Simulation summary

compound, symmetry, case, functional, remark, result
Hf₃TiO₈, Pm, "substitutional niobium on the hafnium site (site 3 of 3), 1 in 12", HSE06, -, calculated largest gap near EF 2.180 eV; calculated occupied-unoccupied gap 1.784 eV; total magnetic moment per cell 1 μ_B; maximum local spin moment 0.688 μ_B
Ag4Cu, -, "(001) film, about 9 Å thick ({111} on the underlying cubic axes)", PBEsol, -, work function Φ 4.67 eV
Sc₃MnC₃(001), Cmcm, 4.7 Å film, PBEsol, -, surface formation energy 1.52 J m⁻²
Mg₂AuGaSe₄(100), I4̄2m, 14.8 Å film, PBEsol, -, calculated bandgap energy 0.97 eV
Cs₃NaTe₄(010), Immm, 12.9 Å film, HSE06, -, calculated bandgap energy 0.77 eV
Ba3Zn4Ga2, C2/m, "Cd substituting for Zn (next to 2 Ga and 1 Zn), 1 in 12", SG4, doubtful: it includes the strain energy of another functional's geometry, ΔE_sub -0.15 eV
Hg₂ZnTe₃, Cc, -, HSE06, -, closest atom–atom distance 2.667 angstrom
Mg₂MnCl₆, C2/m, "isolated sheet, 1 layer", PBEsol+DMFT, -, calculated bandgap energy 5.88 eV
SrMn2F6, P-31m, "(10-11) surface, 14.0 Å film", PBEsol+DMFT, -, maximum long-time d-shell magnetic moment in the paramagnetic phase 4.920 μ_B; largest instantaneous d-electron local moment 4.928 μ_B
Sc2Ni2In, P4/mbm, "(100) surface, 10.6 Å film", PBEsol, -, surface formation energy 1.60 J m⁻²
KNa2AsI6, R3, "neutral K vacancy, 40-atom cell, from the pure elements", PBEsol, -, defect formation energy 3.75 eV
Ba2SnBi2, Cmc21, "(100) surface, 7.0 Å film", HSE06, -, nearest-neighbor distance averaged over all atoms 3.180 angstrom; film thickness t from the outermost nuclear positions 5.738 angstrom; closest atom–atom distance 2.938 angstrom
Ga₂PBi, I4̄2d, "neutral antisite phosphorus on the bismuth sublattice, 32-atom cell", r2SCAN, -, average outward relaxation of the first-neighbor shell around the defect -0.233 angstrom; greatest distance moved by any host atom 0.235 angstrom
Ca6Sn2NS, Fm-3m, "Sr substituting for Ca, 1 in 18", LDA, doubtful: it includes the strain energy of another functional's geometry, ΔE_sub 0.28 eV
BaIrSO, P21/m, -, HSE06, doubtful: it includes the strain energy of another functional's geometry, mixing energy relative to BaIrO₂ and BaIrS₂ in the Cmcm structure 62.86 meV/atom
BaMg2Ge2, I4/mmm, "Li substituting for Mg, 1 in 10", LDA, -, electronic DOS in a window of about ±0.4 eV centered on the Fermi energy 0.331 states/eV per atom
YScTe, P4/nmm, "neutral Sc vacancy, 24-atom cell", r2SCAN, -, electronic DOS in a window of about ±0.4 eV centered on the Fermi energy 0.746 states/eV per atom
HfTiNi2, P21/m, "(010) surface, 4.0 Å film", PBEsol, -, surface formation energy 2.21 J m⁻²
La₂Cu₂O₅(100), C2/m, 12.2 Å film, SevenNet-0 (machine-learned potential), -, surface formation energy 0.47 J m⁻²
BaLa₃Ag₄, P4/mmm, "neutral vacancy on the silver sublattice, 32-atom cell, from the pure elements", BEEF-vdW, doubtful: it includes the strain energy of another functional's geometry, defect formation energy 1.17 eV
In₃Al₃P₂As₄, C222, -, PBEsol, -, enthalpy of formation -0.34 eV atom⁻¹
Hf₂PdGe₂(100), P4/mbm, 6.5 Å film, optB88-vdW, -, electronic DOS in a window of about ±0.2 eV centered on the Fermi energy 0.468 states/eV per atom
LuAlSi(110), Cmcm, 14.7 Å film, MACE-MPA-0 (machine-learned potential), -, surface formation energy 1.33 J m⁻²
Pd₂Au₈Al, C2/m, -, PET-MAD-S 1.6 (machine-learned potential), -, lowest zone-center optical phonon frequency (negative if imaginary) 37.93 cm⁻¹
Ba2MgBi2, C2/c, "In substituting for Mg, 1 in 6", PBEsol, -, ΔE_sub 0.80 eV
Ti₆Co₅Cu(001), Immm, 6.3 Å film, PBEsol+DMFT, -, maximum long-time d-shell magnetic moment in the paramagnetic phase 0.155 μ_B; largest instantaneous d-electron local moment 1.657 μ_B; ratio of the quasiparticle effective mass to the band mass 1.274
In₄GaAlN₆, R3, "substitutional carbon on the nitrogen site (next to 4 In), 1 in 12", r2SCAN+rVV10, -, ΔE_sub 3.66 eV
Fe₂TlS₂, I4/mmm, -, HSE12, -, electronic DOS in a window of about ±0.4 eV centered on the Fermi energy 0.210 states/eV per atom
SrH₂PbO₂Br₂(010), Cm, 6.0 Å film, r2SCAN, -, film thickness t from the outermost nuclear positions 5.742 angstrom; closest atom–atom distance 0.961 angstrom
NaSr2Pb2B3N6, Fmmm, -, HSE06, doubtful: the cell and its end members may not have kept one structure, mixing energy relative to NaSr₄B₃N₆ and NaPb₄B₃N₆ in the Im3̄m structure -9.314 meV/atom
W₂C, Pbcn, "substitutional phosphorus on the carbon site, 12.5% P", PBEsol, -, electronic DOS in a window of about ±0.4 eV centered on the Fermi energy 0.512 states/eV per atom
BaSn₂F₅I, Pmma, -, optPBE-vdW, -, calculated largest gap near EF 2.624 eV; calculated occupied-unoccupied gap 2.624 eV